DFT results

Ca4H6BrCl (C2/m), -1.5% uniaxial strain along [010] by SevenNet-0 (machine-learned potential) => energy difference ΔE with respect to the unstrained lattice 0.580 meV per atom, stress along the uniaxial loading direction (positive for tension) -0.875 GPa
Xe (Im-3m), +3.6% shear strain between [001] and [110] by CHGNet 0.3.0+D3(BJ) (machine-learned potential) => energy difference ΔE with respect to the unstrained lattice 0.262 meV per atom, τ 0.018 GPa
ST12 Ge, +1% biaxial strain in (001), no Poisson relaxation by Tersoff (force field) => energy difference ΔE with respect to the unstrained lattice 1.691 meV per atom, average of the two in-plane principal stresses (tension taken as positive) 1.225 GPa
BaMgIn$_{3}$ (I$\bar{4}$m2, tetragonal), uniaxial strain ∥ [100]: -1.5% by SevenNet-0 (machine-learned potential) => energy difference ΔE with respect to the unstrained lattice 0.605 meV per atom, stress along the uniaxial loading direction (positive for tension) -0.406 GPa